The reaction GeH4(g) → GeH3* + H* (dissociative adsorption) at the two atoms of one dimer (bare Si and bare Si) on adsorbate-free Si(001)-2×1 with one As atom on the nearest crystallographically similar top site not bonded to the site (2.36 nm² surface cell) was studied in r²SCAN+rVV10 (remark: not checked against measurements), where its adsorption energy before reaction, E(adsorbed) − E(separated) equals -0.40 eV and its reaction energy ΔE, separated reactants → product equals -2.45 eV. Within r²SCAN+rVV10, Al adatom on free-standing 1H-phase MoS2 monolayer under 4% biaxial tension with a top-face and a bottom-face S vacancy placed as close as possible (remark: this method missed its lab check) is found to have an E_ads at the most favorable site, referenced to the isolated atom, positive for binding of 3.65 eV, an ETS (through-sheet penetration, free atom = 0) of -2.33 eV, a most favourable site energy per Al atom relative to bulk Al of 0.09 eV, an ETS for penetration vs. bulk Al of 1.41 eV, an energy at the most stable site relative to an adatom on the pristine sheet of -1.46 eV and a saddle-point energy for permeation through the sheet, relative to an adatom on the pristine sheet of -0.14 eV. Within DD-PBE0 on HSE06 geometries, P incorporated on the O sublattice in IGZO (P2/m, no. 10) (row-wise ordering of Ga and Zn, pseudo-C1 defect with charge q = +2 and electron spin S = 1/2, O lattice site with a coordination shell of 2 Ga and 2 Zn at ⟨d⟩ = 2.03 Å) (remark: this charge is never the stable one) is found to have a total gallium spin population of 0.05 electrons, a total indium spin population of 0.01 electrons, a total oxygen spin population of 0.33 electrons, a total phosphorus spin population of 0.49 electrons and a total zinc spin population of 0.12 electrons. the oxidative addition reaction Ni(CO)3 + CH3CH2I → Ni(C2H5)I(CO)3 in the gas phase was studied in CCSD(T)//ωB97X-D3(BJ) (remark: the same calculation in ωB97M-V missed its lab check on transition metals' reaction enthalpies; a large T1 diagnostic; the path may end in a higher isomer of the product), where its reaction enthalpy ΔHr (298 K) equals -34.3 kJ mol⁻¹. Within rev-vdW-DF2, the reaction Rh(acac)* + H* → Rh* + Hacac* on Si-terminated MnP-type RhSi(011) (axes b < a < c) (Hacac: acetylacetone (enol), acac: acetylacetonate) (remark: this method puts whole depositions too far uphill) is found to have a ΔE_rxn (species adsorbed separately) of 1.29 eV. Within ωB97M(2)//PBE0-D3(BJ), the gas-phase reaction Sc(NH2)3 → Sc(NH2)2 + NH2 (remark: not checked against measurements) is found to have a bond dissociation enthalpy at 298 K of 423.0 kJ mol⁻¹. Within HSE06-D3//r²SCAN+rVV10, a freestanding MoS2 monolayer with adsorbed SOCl2 (molecular adsorbate, areal density 0.72 nm⁻²) (remark: not checked against measurements) is found to have an E_slab+ads − E_slab − E_ads,free of -0.55 eV. Ruddlesden-Popper Sr3Hf2O7 ((001) film at +2% biaxial strain, space group Cmc21, the ideal Ruddlesden-Popper cell's axes a ≤ b) was studied in PBEsol (remark: the same calculation in r2SCAN+rVV10 missed its lab check; the cell is polar, so this may be a frozen ferroelectric's response; r2SCAN+rVV10 missed a lab check of how strain shifts anatase's soft mode), where its soft phonon frequency for polarization along a equals 90 cm-1, its ω_soft (E ∥ b) equals 90 cm-1, its frequency of the soft mode polarized along c equals 139 cm-1, its relative weight of the soft mode in the phonon part of the permittivity (E ∥ a) equals 0.15, its proportion of the ionic dielectric response along b arising from the soft phonon equals 0.15 and its soft-mode fraction of the ionic dielectric tensor component ε_ion,cc equals 0.23. Y-doped polar orthorhombic Hf0.5Zr0.5O2 (Pca2₁) with Y on 6.25% of cation sites and charge-compensating vacancies on 1.56% of O sites ((111) film, in-plane biaxial strain -2%, a single quasi-random Hf15Zr15Y2O63 configuration) was studied in r²SCAN (remark: not checked against measurements), where its lattice parameter a equals 5.225 Å, its b-axis length equals 5.035 Å and its c-axis lattice parameter equals 5.086 Å. Within r²SCAN+rVV10, tetrakis(dimethylamido)hafnium adsorbed on a full inhibitor layer of hexamethyldisilazane (bound by SiMe3(NHSiMe3) + H* → SiC3H9* + SiC3H11N; 2.5 per nm²), less one molecule per cell, on amorphous HfO2 surface bearing 6.7 OH groups per nm² (1.19 nm² supercell) (remark: not checked against measurements; one patch of a glass that a learned potential made) is found to have a molecular adsorption energy (negative if bound) of -1.03 eV. Within harmonic transition-state theory on rev-vdW-DF2, CH2C(C)CH* dissociation into CH2CCH* and C* on Ru(10-11) (remark: this method missed its lab check on barriers) is found to have a log10(kf/s⁻¹) at 200 °C of 1.2, a log10(kf/s⁻¹) at 300 °C of 3.3, a log10(kf/s⁻¹) at 400 °C of 4.8 and a log10(k_rev/s⁻¹) at 300 °C, per site at unit coverages of -4.1. An O atom (bonded to 1 In and 2 Ga; 1.99 Å from the defect) at interstitial H (charge -1; as a hydroxyl; nearest metals Zn at 2.4 Å, Zn at 2.4 Å, Ga at 2.5 Å, Zn at 2.6 Å and Ga at 2.8 Å) in amorphous In-Ga-Zn-O (In:Ga:Zn = 4:2:3) was studied in r²SCAN (remark: not checked against measurements; a learned potential made the glass; it may ionize in a larger cell; metals trap two of the electrons, and in HSE06 such forms are almost never as stable as charge +1; without the cell's charged background, about 0.2 eV higher per unit of positive charge; with the core hole its sign may differ), where its initial-state O 1s binding energy relative to the average for oxygen in the defect-free film equals 0.12 eV and its O 1s BE shift (initial state only, same atom, defective minus pristine) equals 0.30 eV. Within ωB97M-V//ωB97X-D3(BJ), the gas-phase dissociative ionization e⁻ + AlMe(iBu) → Al(iBu)⁺ + CH3 + 2 e⁻ (remark: not checked against measurements) is found to have an Eth (thermochemical, 0 K) of 8.99 eV. Substitutional C on the Ga sublattice at an anti-phase boundary on (110) in gallium phosphide (F-43m, no. 216) (after a lateral shift from the ideal structure, charge state +1) was studied in r²SCAN (VASP), where its Bader charge of C at the site nearest the fault plane equals -1.1 e, its distance from C on the site closest to the fault plane to its nearest P neighbor equals 1.958 Å, its off-center displacement of C at the site closest to the fault plane equals 0.09 Å, its Bader charge on C in the bulk-like region far from the fault equals -1.0 e, its distance from C to its nearest P neighbor in the bulk-like region far from the fault equals 1.977 Å and its off-center displacement of C far from the fault equals 0.02 Å. Within transition-state theory on rev-vdW-DF2//r²SCAN+rVV10, tetrakis(dimethylamido)hafnium adsorbed on a full inhibitor layer of pyridine (bound by pyridine → C5H4N* + ½ H2; 4.6 per nm²) on clean Mo(110) (surface cell area 1.54 nm², p = 10 Pa) (remark: not checked against measurements; with estimated vibrations) is found to have a lg θeq for molecular adsorption at 250 °C, with no reactions considered of -10.4. Within HSE06, Cu4Hf3Si4 (Immm, no. 71) (crystal structure from r²SCAN, cell edges a, b, c in order of increasing length) is found to have an areal ballistic conductance for transport normal to the (001) plane of 0.394 ×10¹⁵ S/m², an areal ballistic conductance for transport normal to the (100) plane of 0.354 ×10¹⁵ S/m², an areal ballistic conductance for transport normal to the (010) plane of 0.475 ×10¹⁵ S/m², an areal ballistic conductance for transport normal to the (110) plane of 0.393 ×10¹⁵ S/m², an areal ballistic conductance for transport normal to the (101) plane of 0.354 ×10¹⁵ S/m² and an areal ballistic conductance for transport normal to the (011) plane of 0.459 ×10¹⁵ S/m².